Calculated properties

- NbPd (C2/m), (100) surface, 4.5 Å film: r2SCAN (remark: doubtful) density of states within about 0.2 eV of the Fermi energy 0.753 states/eV per atom
- Zr3Ni (Cmcm): r2SCAN density of states within about 0.2 eV of the Fermi energy 1.063 states/eV per atom
- intermetallic Ti2Pd2Ag(1 0 0) slab (P4/mbm), 11.1 Å film: r2SCAN+D3(BJ)-ATM density of states within about 0.2 eV of the Fermi energy 1.156 states/eV per atom
- intermetallic Sc4FeGa(0 0 1) slab (C2/c), 10.6 Å film: r2SCAN density of states within about 0.2 eV of the Fermi energy 0.993 states/eV per atom
- yttrium palladium zinc silicide Y3PdZn3Si2 (P-62m), (10-10) slab, 17.6 Å film: PBEsol density of states within about 0.2 eV of the Fermi energy 0.480 states/eV per atom
- intermetallic Sr4Cu2Al3(1 1 0) slab (C2/m), 7.8 Å film: BEEF-vdW density of states within about 0.2 eV of the Fermi energy 0.845 states/eV per atom
- intermetallic Mg3Sc3Pd2Au(10-10) slab (P-62m), 12.4 Å film: r2SCAN density of states within about 0.2 eV of the Fermi energy 0.818 states/eV per atom
- iridium germanide IrGe (Pnma), (1 1 0) slab, 6.0 Å film: PBEsol density of states within about 0.2 eV of the Fermi energy 0.491 states/eV per atom